We ran WC on Sn4HgSe5 (I4/mmm) (remark: doubtful: it includes the strain energy of another functional's geometry) and found that its formation energy is -0.45 eV/atom.
When FeCo3Al4 (P4/mmm) is calculated with DFT (PBEsol), the formation energy is -0.57 eV/atom.
When YCo2B2 (I4/mmm) is calculated with DFT-LDA, the formation energy is -0.66 eV/atom.
We ran DFT (PBEsol) on La4Os4AlGa (C2) and found that its formation energy is -0.21 eV/atom.
We ran HSE06 hybrid DFT on SrCoSb (P63/mmc) (remark: doubtful: the run may have ended in a false, metastable or unconverged electronic or spin state) and found that its formation energy is -0.13 eV/atom.
When RaAs2O6 (P-31m) is calculated with HSE06 hybrid DFT, the formation energy is -1.81 eV/atom.
When LiRhSe2 (P-3m1) is calculated with r²SCAN+rVV10, the formation energy is -0.86 eV/atom.
When TiPtIn (P63/mmc) is calculated with LAK, the formation energy is -0.60 eV/atom.